formula  symmetry  functional  result
hexagonal Sc10Sn3As3  P-62m, hexagonal  r2SCAN meta-GGA  Vzz at the Sn nucleus 11.0 ×10²¹ V/m²; Sn quadrupolar asymmetry parameter ηQ 0.08; Vzz at the As nucleus 5.49 ×10²¹ V/m²; As quadrupolar asymmetry parameter ηQ 0.06; magnitude of e²qQ/h at the As site 41.3 MHz; frequency of the uppermost As NQR line 20.7 MHz
triclinic bromophenylboronic acid  P-1, triclinic  r2SCAN+rVV10  Vzz at the B nucleus 3.11 ×10²¹ V/m²; B quadrupolar asymmetry parameter ηQ 0.44; magnitude of e²qQ/h at the B site 3.05 MHz; frequency of the uppermost B NQR line 1.57 MHz; Vzz at the Br nucleus 72.7 ×10²¹ V/m²; Br quadrupolar asymmetry parameter ηQ 0.07
monoclinic FrCu2BrCl2  P2_1/m, monoclinic  r2SCAN+rVV10  Vzz at the Br nucleus -12.8 ×10²¹ V/m²; Br quadrupolar asymmetry parameter ηQ 0.80; magnitude of e²qQ/h at the Br site 95.5 MHz; frequency of the uppermost Br NQR line 52.5 MHz
BaPb2Sb2  R-3m  r2SCAN+rVV10  Vzz at the Sb nucleus -10.1 ×10²¹ V/m²; Sb quadrupolar asymmetry parameter ηQ 0.00; magnitude of e²qQ/h at the Sb site 132 MHz; frequency of the uppermost Sb NQR line 39.6 MHz